Within PBEsol+DMFT, SnVS4 (R3m) (on the lattice of SnMoS4) is found to have a largest lasting moment of a d shell in the paramagnet of 0.638 μB, a largest instantaneous moment of a d shell of 1.849 μB and a mass enhancement of the quasiparticles of 1.600.

Within PBEsol+DMFT, Ni2Ta2Y (I4/mmm) is found to have a largest lasting moment of a d shell in the paramagnet of 0.079 μB, a largest instantaneous moment of a d shell of 1.061 μB and a mass enhancement of the quasiparticles of 1.101.

PtRhVW (Pmmm) was studied in PBEsol+DMFT, where its largest lasting moment of a d shell in the paramagnet equals 0.187 μB, its largest instantaneous moment of a d shell equals 1.847 μB and its mass enhancement of the quasiparticles equals 1.149.

Within PBEsol+DMFT, orthorhombic indium orthovanadate (under +2.25% shear between [010] and [001]) is found to have a largest lasting moment of a d shell in the paramagnet of 0.015 μB and a largest instantaneous moment of a d shell of 1.476 μB.

Al3Ru2 (I4/mmm) ((110)-plane biaxial strain: -3%) was studied in PBEsol+DMFT, where its largest lasting moment of a d shell in the paramagnet equals 0.000 μB, its largest instantaneous moment of a d shell equals 1.350 μB and its mass enhancement of the quasiparticles equals 1.073.

NbPtSi (P63mc) (on the lattice of HfPtSi) was studied in PBEsol+DMFT, where its largest lasting moment of a d shell in the paramagnet equals 0.350 μB, its largest instantaneous moment of a d shell equals 1.796 μB and its mass enhancement of the quasiparticles equals 1.228.

Within PBEsol+DMFT, GePt3Si2Ti3 (Imm2) is found to have a largest lasting moment of a d shell in the paramagnet of 0.062 μB and a largest instantaneous moment of a d shell of 1.574 μB.

Within PBEsol+DMFT, Ta2PtPd (Amm2) (on the lattice of Zr2PtPd) is found to have a largest lasting moment of a d shell in the paramagnet of 0.023 μB, a largest instantaneous moment of a d shell of 0.857 μB and a mass enhancement of the quasiparticles of 1.006.